Simulation summary

formula, space group, system, theory, remark, result
Ba3SeF3, R-3, -, CAM-B3LYP, doubtful, theoretical largest gap near E_F 3.397 eV
U4ReOsAl6, P-3m1, -, N12, -, theoretical E_g 0.0 eV
ordered Ga0.25Al0.75P0.75As0.25(11-20) surface, P3m1, d_slab = 9.7 Å, HSE, -, theoretical minimum direct energy gap 2.535 eV
BiIn2Sb3Te9, P1, "neutral F interstitial, 30-atom cell, from the pure elements", DFT-LDA, doubtful: it includes the strain energy of another functional's geometry, formation energy E_f -2.6 eV
Ag3PS4, Pmn21, "Mo replacing P, 1 in every 4 substituted", AM05, -, net spin magnetic moment per cell 0.997 μB; maximum spin magnetic moment on a single atom 0.644 μB
Hf4TiSSe9, Cm, "sheet, 1 layer", vdW-DF3-opt1, -, theoretical E_g 0.2 eV
ordered Mg0.5Cd0.25Hg0.25Se, P3m1, -, N12, doubtful: it includes the strain energy of another functional's geometry, formation enthalpy -0.7 eV per atom
Y3Pt2Ni, P21/m, "(001) surface, 10.5 Å film", HSE, -, work function Φ 2.5 eV